Task: estimate the HSE06 hybrid DFT result for LaBiO₄ (C2/c, No. 15).
Answer: mean atomic volume 14.7 Å^3/atom

Task: estimate the a learned potential, Reuss's bound at 300 K, on a structure that the potential relaxed and DFT didn't result for TaBO₄ (I4₁/amd, No. 141).
Answer: bulk modulus in the Reuss approximation at room temperature computed with a machine-learned force field 294.1 GPa